| Formula | Space group | System | Theory | Remark | Formation enthalpy [eV per atom] |
|---|---|---|---|---|---|
| BaCu2PBr | I4mm | - | PW91 | doubtful: it includes the strain energy of another functional's geometry | -0.79 |
| HfTiC2 | No. 186 | - | DFT (PBEsol) | - | -0.41 |
| Ti3LiSe6 | No. 164 | - | vdW-DF-cx | doubtful: it includes the strain energy of another functional's geometry | -1.21 |
| Mg8SSe4Te3 | No. 156 | - | DFT (PBE) | - | -1.11 |
| Ga4TeSe3 | No. 156 | - | PBE+D3(BJ) | - | -0.48 |
| HfZr3O8 | No. 215 | - | DFT (PBEsol) | - | -3.56 |
| ZnPdPtCo | No. 25 | - | optB88-vdW | doubtful: it includes the strain energy of another functional's geometry | -0.24 |
| SnCs2As2 | No. 72 | - | DFT (PBEsol) | - | -0.45 |
| MoCrCd2O8 | No. 119 | - | DFT (r2SCAN) | doubtful | -1.75 |
| Sc5In2GaN8 | Cm | - | DFT (PBEsol) | - | -1.24 |
| NbScPb2O6 | No. 25 | - | r2SCAN+rVV10 | - | -2.60 |
| SnSi2O6 | No. 21 | - | DFT (PBEsol) | - | -2.27 |
| GeBi2Sb2S7 | P3m1 | - | rev-vdW-DF2 | - | -0.40 |
| AuCuIn8 | C222 | - | DFT (PBEsol) | - | -0.06 |
| Ni3ISn2N | No. 160 | - | rSCAN | doubtful: it includes the strain energy of another functional's geometry | 0.11 |
| Ni4SeTe3 | No. 164 | P-3m1 chemical order, 25% hetero-pairs | AM05 | - | -0.08 |